{"compound": "elementary step CHCHC* + * → CHCC* + H* on Al3Ta(110) with Al termination", "method": "rev-vdW-DF2", "d(C–H) at the transition state for the bond being cleaved [Å]": 1.17, "transition-state imaginary-mode wavenumber with immobile slab atoms, sign dropped [cm-1]": 805, "total net Bader charge of the adsorbed species in the TS geometry [e]": -2.96, "ZPE correction to Ea,fwd [eV]": -0.11}
{"compound": "(0001) surface of graphite", "system": "one impact of a neutral 5 eV Ar atom, incident at 45° from the normal, on a line that passes 2.00 Å from C at the top and 1.01 Å from C at the top, slab at 0 K", "method": "r²SCAN molecular dynamics", "remark": "the total energy wasn't well conserved; one trajectory, not a mean", "maximum recoil energy of any C target atom [eV]": 0.32}
{"compound": "gas-phase reaction Rh(C5Me5)(CO)2 + NH3 → Rh(NH2)(CO)2 + C5Me5H", "method": "ωB97M(2)//PBE0-D3(BJ)", "remark": "not checked against measurements; the saddle lies below the separated products; the barrier from the reactants' complex may be much higher", "HTS − ΣH(separated reactants) at 298 K, one step [kJ/mol]": 158.4}
{"compound": "α-cristobalite SiO2(101) terminated by 4.9 non-geminal single silanol groups per nm²", "system": "reaction O-Co(C5H5)* + H2O → O-Co(OH)* + CpH (co-reactant's ligand exchange; following O-H* + CoCp2 → O-Co(C5H5)* + CpH; the grafted Co is bonded to one O and one OH of the surface), 1.63 nm² cell", "method": "ωB97M-V//r²SCAN+rVV10", "remark": "not checked against measurements; the reference surface isn't in its lowest form; the reference surface relaxed to a lower form", "overall reaction energy, from separated reactants to separated products [eV]": 0.92, "energy change from the separated reactants to the separated products, at the energetically preferred site found [eV]": 0.58, "E_rxn with the gaseous product still adsorbed, relative to the separated reactants [eV]": 0.08, "E_des of the gaseous product [eV]": 0.84}
{"compound": "ruthenocene on a clean molybdenum (110) surface", "system": "coverage 0.89 per nm², intact", "method": "rev-vdW-DF2", "remark": "the same calculation in r2SCAN+rVV10 missed its lab check; partly dissociated, with a bond stretched by over 18%", "electronic adsorption energy ΔE_ads, exothermic negative [eV]": -3.59}
{"compound": "surface reaction cyclo[CH2CH2CH2CH2CH2CH](ads) → cyclo[CH2CH2CH2CH2CHCH](ads) + H(ads) on Ru(10-11)", "method": "harmonic transition-state theory on rev-vdW-DF2", "remark": "this method missed its lab check on barriers", "log₁₀ of the forward rate constant kf (s⁻¹) at 200 °C": 11.2, "log₁₀ of the forward rate constant kf (s⁻¹) at 300 °C": 11.7, "log₁₀ of the forward rate constant kf (s⁻¹) at 400 °C": 12.0, "log10 of the reverse rate constant in s⁻¹ at 300 °C, per site at unit coverages": 5.5}
{"compound": "Rh2Al9", "space_group": "P21/c, No. 14", "system": "r2SCAN structure, axes a < b < c", "method": "r²SCAN + SOC + Boltzmann transport with a constant mean free path", "remark": "the same calculation in r2SCAN missed its lab check", "effective carrier density derived from the magnitude of the averaged Hall coefficient at 295 K [×10²² cm⁻³]": 1.34, "Hall mobility at 295 K divided by the mean free path in nm [cm² V⁻¹ s⁻¹]": 1.81}
{"compound": "a free-standing (011) film of 8 cation layers cut from polar orthorhombic (Pca21) HfO2", "system": "polar axis c, with 1 × (F⁻ added on the positive face and O replaced by F on the negative face) per 37 Å² cell", "method": "one-shot HSE06 on r²SCAN+rVV10 orbitals and geometries", "remark": "this method missed its lab check; the k-mesh can miss a band edge", "bulk-referenced ionization potential of the positively polarized surface [eV]": 9.49, "ionisation energy from the bulk band edge (polarisation's negative face) [eV]": 7.41}
{"compound": "sinoite (disilicon dinitride oxide)", "system": "Pd_i", "method": "r2SCAN", "shortest Pd–O separation, defect charge +1 [Å]": 2.28, "shortest Pd–O separation, defect charge 0 [Å]": 2.46, "shortest Pd–Si separation, defect charge -2 [Å]": 2.27}
{"compound": "amorphous In-Ga-Zn-O (In:Ga:Zn = 3:1:1)", "system": "O atom (bonded to 3 In and 1 Zn; 3.96 Å from the defect) at an O vacancy holding one H (charge +1; as H on metal; the missing O was bonded to 1 In and 3 Zn; nearest metals Zn at 2.0 Å, Zn at 2.1 Å, Zn at 2.4 Å, In at 2.5 Å and In at 3.0 Å)", "method": "r2SCAN", "remark": "such values missed their lab check; a learned potential made the glass", "oxygen-17 quadrupolar coupling C_Q [MHz]": -2.32, "asymmetry parameter η of the electric field gradient tensor": 0.40}
{"compound": "4H-silicon carbide", "system": "C_i–B_C pair, 4H polytype, charge -1, on the C site with 4 Si at 1.89 Å", "method": "r2SCAN", "remark": "such values missed their lab check", "C 1s initial-state CLS (binding-energy scale, perfect-crystal reference) of one atom at a distance of 0.7 Å from the defect centre [eV]": -1.79, "C 1s initial-state CLS (binding-energy scale, perfect-crystal reference) of one atom at a distance of 2.9 Å from the defect centre [eV]": -0.65, "ΔEB(C 1s) relative to the perfect crystal (initial state, mean of 2 atoms 3.0 Å from the defect centre) [eV]": -0.94, "C 1s initial-state CLS (binding-energy scale, perfect-crystal reference) of one atom at a distance of 3.1 Å from the defect centre [eV]": -0.42, "initial-state C 1s ΔBE referenced to the defect-free host (1 atom, distance to defect center 3.2 Å, algebraic minimum over 2 nonequivalent sites at that distance) [eV]": -0.45, "initial-state C 1s core-level binding energy shift relative to the pristine crystal for an atom 3.2 Å from the defect center (higher value of 2 inequivalent site types at that distance) [eV]": -0.39}
{"compound": "the gas-phase dissociative ionization e⁻ + Ni(CO)3(py) → Ni(CO)2(py) + CO⁺ + 2 e⁻", "system": "py: pyridine", "method": "B2GP-PLYP-D3(BJ)//ωB97X-D3(BJ)", "remark": "not checked against measurements", "0 K thermochemical limit for the reaction [eV]": 15.57}
{"compound": "Gd in place of Al at the 180° domain wall on (10-10) in wurtzite AlN", "system": "the zigzag inversion boundary IDB*, charge 0, one defect per 93 Å² of wall", "method": "PBEsol on r²SCAN+rVV10 geometries", "remark": "not checked against measurements", "defect-to-DW binding energy (positive means attraction) [eV]": 0.027, "magnitude of the defect energy difference between the two domains [eV]": 0.000}
{"compound": "amorphous TiO2 with 4.1 OH per 100 Å² of surface", "system": "reaction Mo(CO)6 → Mo(CO)5* + CO, 1.46 nm² cell", "method": "r²SCAN+rVV10", "remark": "one patch of a glass that a learned potential made", "Bader partial charge on the reacting O atom in the transition-state structure [e]": -1.19, "Bader partial charge on the reacting Mo atom in the transition-state structure [e]": 1.46, "Bader partial charge on the reacting C atom in the transition-state structure [e]": 1.12}
{"compound": "isolated neutral Al–Bi diatomic system", "system": "lowest electronic state found, spin-unrestricted", "method": "scalar-relativistic r²SCAN", "difference between the numbers of majority- and minority-spin electrons at 1.2 Å": 0.00, "difference between the numbers of majority- and minority-spin electrons at 1.3 Å": 0.00, "difference between the numbers of majority- and minority-spin electrons at 1.4 Å": 0.00, "difference between the numbers of majority- and minority-spin electrons at 1.5 Å": 0.00, "difference between the numbers of majority- and minority-spin electrons at 1.6 Å": 0.00, "difference between the numbers of majority- and minority-spin electrons at 1.8 Å": 0.00}
{"compound": "rutile SnO2", "space_group": "P42/mnm", "system": "Sc on Sn's site", "method": "r2SCAN", "number of unpaired electrons in the 0 charge state": 1, "number of unpaired electrons in the -1 charge state": 0.0}
{"compound": "Cu2O(100) with 5.6 bridging OH per 100 Å² (model for the native oxide on copper)", "system": "MoCl5 adsorbed on a full inhibitor layer of bis(dimethylamino)dimethylsilane (bound by SiMe2(NMe2)2 + H* → SiC4H12N* + C2H7N; 1.4 per nm²), 1.43 nm² cell, gas at 10 Pa", "method": "transition-state theory on HSE06-D3(BJ)//r²SCAN+rVV10", "remark": "not checked against measurements; its electronic state is in doubt; with estimated vibrations", "log10 of the equilibrium fractional coverage by the intact molecule at 400 °C, ignoring reactions": 0.0}
{"compound": "dissociation of adsorbed HCHO into CH2* and O* on Si-terminated t-MoSi2(112) (tetragonal)", "method": "harmonic transition-state theory on r²SCAN+rVV10//rev-vdW-DF2", "remark": "the same calculation in rev-vdW-DF2 missed its lab check on barriers; the surface itself rearranges", "log₁₀ of the forward rate constant kf (s⁻¹) at 200 °C": 3.4, "log₁₀ of the forward rate constant kf (s⁻¹) at 300 °C": 5.1, "log₁₀ of the forward rate constant kf (s⁻¹) at 400 °C": 6.3, "log10 of the reverse rate constant in s⁻¹ at 300 °C, per site at unit coverages": -3.0, "log10 of the reaction probability per incident gas molecule at 300 °C": 0.0}
{"compound": "amorphous In-Ga-Zn-O (In:Ga:Zn = 2:1:1)", "system": "In atom (neighbours O at 2.12, 2.16, 2.20, 2.22, 2.23 and 2.30 Å; nearest metal Zn at 2.89 Å; 4.72 Å from the defect) at an O vacancy (charge +1; the missing O was bonded to 1 In, 2 Ga and 1 Zn; nearest metals Ga at 1.8 Å, Ga at 1.9 Å, In at 2.2 Å, Zn at 2.2 Å and In at 3.7 Å)", "method": "HSE06 on r²SCAN geometries", "remark": "a learned potential made the glass; this form is never the stable one in HSE06", "spin-up minus spin-down s-electron count in the atomic PAW sphere [electrons]": 0.003, "α minus β p-electron population in the atom's PAW sphere [electrons]": 0.002, "local d spin magnetization in the PAW sphere [electrons]": 0.001}
{"compound": "pristine iridium (111) substrate", "system": "In atom (in Cl2In; bonded to 2 Cl, and to 3 Ir of the surface) of reacted InCl3 (split into Cl2In (on Ir) and Cl (on Ir)), coverage 0.98 per nm²", "method": "r²SCAN ΔSCF on r²SCAN+rVV10 geometries", "remark": "not checked against measurements; other products may be lower", "In 3d5/2 BE shift from In with 3 bonded Cl neighbors in InCl3 vapor (WF of the adsorbate-free surface added) [eV]": -3.78, "indium 3d5/2 chemical shift (initial-state part, relative to indium bonded to 3 Cl in InCl3 vapour, after adding the work function of the surface without adsorbates) [eV]": -0.75, "In 3d5/2 binding-energy shift due to final-state effects, relative to indium bonded to 3 chlorine atoms in gaseous InCl3, after adding the work function of the surface without adsorbates [eV]": -3.03}
{"compound": "4 ML MoSe2 with layer sequence (AbA)(BcB)(CaC)(AbA)", "system": "sites lettered from the bottom, anions in capitals, doped by two symmetric gates, carriers at 300 K, atoms held fixed", "method": "LDA", "remark": "not checked against measurements", "fraction of holes in layer 1 from the bottom at p = 3×10¹³ cm⁻²": 0.09, "fraction of holes in layer 2 from the bottom at p = 3×10¹³ cm⁻²": 0.25, "fraction of holes in layer 3 from the bottom at p = 3×10¹³ cm⁻²": 0.40, "fraction of holes in layer 4 from the bottom at p = 3×10¹³ cm⁻²": 0.25, "fraction of holes in layer 1 from the bottom at p = 1×10¹³ cm⁻²": 0.04, "fraction of holes in layer 2 from the bottom at p = 1×10¹³ cm⁻²": 0.23}
{"compound": "clean TiN (100) facet", "system": "reaction [C5H7O2]* + WCl5 → Cl* + [C5H7O2]WCl4* at a full inhibitor layer of acetylacetone (enol) (bound by Hacac → C5H7O2* + ½ H2; 3.4 per nm²), 1.78 nm² cell", "method": "r²SCAN+rVV10", "interatomic distance between the reacting tungsten and oxygen atoms at the transition state [Å]": 2.51, "interatomic distance between the reacting chlorine and titanium atoms at the transition state [Å]": 2.50, "interatomic distance between the reacting tungsten and chlorine atoms at the transition state [Å]": 2.66}
{"compound": "GaN (wurtzite), Mg content 16.7% and Ti content 16.7% of cation sites", "system": "(0001) film at -2% biaxial strain, one quasi-random Ga32Mg8Ti8N48 cell", "method": "r²SCAN+rVV10", "remark": "not checked against measurements", "longitudinal sound velocity v33^D [km s⁻¹]": 8.05}
{"compound": "amorphous Si3N4 film surface with NH2 and NH site densities of 4.3 and 4.3 nm⁻², respectively", "system": "reaction Ru(tmm)(CO)3 → Ru(tmm)(CO)2* + CO (Ru(tmm)(CO)3 = tricarbonyl(trimethylenemethane)ruthenium) at a full inhibitor layer of butanal (bound by butanal → C4H8O*; 0.9 per nm²), 1.16 nm² cell", "method": "optB88-vdW//r²SCAN+rVV10", "remark": "not checked against measurements; its edge-sharing tetrahedra may be unusually reactive; one patch of a glass that a learned potential made; the slab has a lower form", "ΔE_rxn (separated reactants → adsorbed products) [eV]": -0.23, "energy of the separated products relative to the separated reactants [eV]": 0.21}
{"compound": "a-Al2O3/a-In3GaZn2O8 stack", "system": "O vacancy with added N (charge -1; 5.3 Å into the amorphous Al2O3 from the interface; nearest its centre are N at 0.0 Å, Al at 1.8 Å and Al at 1.9 Å) in a stack", "method": "PBEsol on HSE06 geometries", "remark": "atoms' shifts narrowly missed their lab check; one small model of the interface", "defect-induced initial-state O 1s core-level shift for one atom 3.1 Å from the defect center [eV]": -0.29, "defect-induced initial-state O 1s core-level shift for one atom 3.3 Å from the defect center [eV]": -0.36, "defect-induced initial-state Al 2p core-level shift for one atom 3.4 Å from the defect center [eV]": -0.45, "defect-induced initial-state Al 2p core-level shift for one atom 3.6 Å from the defect center [eV]": -0.40}
{"compound": "silicon (001) (clean, 2x1 reconstruction)", "system": "band of the rock of SiH3 bonded to Si (mixed with the antisymmetric Si-C stretch of C bonded to four Si; rock of SiH2 bonded to C and Si; the higher in wavenumber of 2 such; one mode per cell) at the reacting site after the step Si2H6(g) → Si2H5* + H* (at the two atoms of one dimer (bare Si and bare C)), 2.4 nm² cell", "method": "r²SCAN+rVV10", "remark": "not checked against measurements; this method's intensities are noisy on Si and Ge, and weak ones by twofold or more; the product may have lower forms; less sure, as it couples to atoms that were held", "IR intensity per cell from the dynamic dipole normal to the surface [km/mol]": 0.1}
{"compound": "fifth transition state in the aqueous cleavage of the Si-N bond of Si(NH2)2(OH)-NHSiH3 (a cluster model of silicon nitride) by H2SO4", "system": "3 further explicit waters, etchant at 1 mol/L, its parts already together, associative path; at this point: Si-O forms", "method": "B3LYP-D4/C-PCM", "interatomic distance r(Si-N) for the bond to the departing group [Å]": 1.896, "magnitude of the imaginary frequency ν‡ [cm-1]": 81, "length of the forming Si–O bond [Å]": 2.652, "angle between the incoming and leaving groups at the reaction center [deg]": 70}
{"compound": "the aqueous cleavage of the Y-O bond of Y(OH)F(H2O)-OY(OH)2(H2O) (a cluster model of Y2O3) by water", "system": "3 further explicit waters, in pure water, hydrolysis", "method": "ωB97M-V/SMD//B3LYP-D4", "remark": "this method missed its lab check; the change with temperature is unreliable; the metal has fewer neighbors than in many solids, so may react far more easily than its film; the metal may hold too few waters; ωB97M-V's barriers on metals are below measured ones; forms with a further bridge, which can be much lower, were left out", "Gibbs energy of activation at 80 °C taken as the largest increase from the reactants or any preceding minimum [kJ/mol]": 50.3, "decadic logarithm of the Eyring–Polanyi rate per bond in s⁻¹ at 80 °C in neat water": 5.4, "Gibbs energy of activation at 160 °C taken as the largest increase from the reactants or any preceding minimum [kJ/mol]": 53.8, "decadic logarithm of the Eyring–Polanyi rate per bond in s⁻¹ at 160 °C in neat water": 6.5}
{"compound": "AlH(N(CH3)2)2/CoAl(110) (Al/Co-terminated)", "method": "detailed balance with unit sticking on rev-vdW-DF2", "remark": "this method missed its lab check on binding energies; some starts fell apart, so it may be short-lived", "log10(kd/s⁻¹) for desorption at 200 °C": -15.1, "log10(kd/s⁻¹) for desorption at 300 °C": -9.2, "log10(kd/s⁻¹) for desorption at 400 °C": -5.0}
{"compound": "gas-phase ligand exchange Hf(N(CH3)2)4 + AlH3 → HfH(N(CH3)2)3 + AlH2(N(CH3)2)", "method": "collision-limit rate theory on PBE0-D3(BJ)//ωB97X-D3(BJ)", "remark": "not checked against measurements; no saddle was found, and the real rate may be far lower; the pair may be trapped as a complex", "base-10 logarithm of an upper limit to the limiting high-pressure rate constant k∞ in cm³ molecule⁻¹ s⁻¹ at 100 °C": -9.4, "base-10 logarithm of an upper limit to the limiting high-pressure rate constant k∞ in cm³ molecule⁻¹ s⁻¹ at 200 °C": -9.4, "base-10 logarithm of an upper limit to the limiting high-pressure rate constant k∞ in cm³ molecule⁻¹ s⁻¹ at 300 °C": -9.3, "base-10 logarithm of an upper limit to the limiting high-pressure rate constant k∞ in cm³ molecule⁻¹ s⁻¹ at 400 °C": -9.3}
{"compound": "fcc Cu Σ13 (431)[-111] symmetric tilt GB with C at the boundary", "system": "interstitial, 3.07 solute atoms per nm²", "method": "LAK + Landauer transport", "remark": "the same calculation in r2SCAN missed its lab check on pure metals' clean boundaries; the solute changed the boundary's structure; may not be converged", "ΔγGB (specific resistance change from the clean GB) [fΩ m²]": 0.406, "resistance-area product [fΩ m²]": 0.552, "1 − T̄ (T̄ = mean electron transmission probability) [%]": 38.9, "conductance per area from the Landauer formula [×10¹⁵ S/m²]": 0.7047}
{"compound": "gaseous GaH(OH)⁻", "system": "singlet, anion of: hydrido(hydroxo)gallium", "method": "ωB97X-D3(BJ)", "Hirshfeld charge of the gallium atom [e]": -0.28, "Hirshfeld charge on the terminal H atom bonded to the central Ga [e]": -0.29, "Hirshfeld charge on the OH ligand [e]": -0.43}